thermal ALD of CoSi2 on Co/Si-terminated CoSi2(110) using CoCl2, SiHCl3 and H2 in sequence, doses: 10 Pa for 2 s then 100 Pa for 10 s then 100 Pa for 10 s, with 5 s purges
functional: a mean-field microkinetic model on optB88-vdW//rev-vdW-DF2 (worse than guessing on published processes)
remark: this model missed its lab check; growth may be false or begin too cold, as the functionals may put it too far downhill; growth from the precursor alone may be false; some by-products' volatility is assumed; self-limited growth, off the film's composition; the amount may depend on the film's assumed reach
net Co growth per cycle (200 °C): 13 atoms/nm²
net Si growth per cycle (200 °C): 8.8 atoms/nm²
net Co growth per cycle (300 °C): 24 atoms/nm²
net Si growth per cycle (300 °C): 24 atoms/nm²
net Co growth per cycle (400 °C): 18 atoms/nm²
net Si growth per cycle (400 °C): 18 atoms/nm²

thermal ALD of Co on Co(0001) from Co(Me-amd)2, then NH3, doses: 10 Pa for 2 s then 100 Pa for 10 s, with 5 s purges, Me-amd: N,N'-dimethylacetamidinate
functional: a mean-field microkinetic model on r2SCAN+rVV10//rev-vdW-DF2 (worse than guessing on published processes)
remark: this model missed its lab check; the model has no sink for the precursor's carbon, so any that stays limits growth; the precursor may be bound too weakly, as this method favours another spin; saturation is unsure, as dense layers rebuild the surface; no growth of Co, with solid CoN (which is unstable to its elements at 300 °C, and so stands for an impure film) favoured; that may be false, as this functional puts deposition too far uphill
net Co growth per cycle (100 °C): 0.0055 atoms/nm²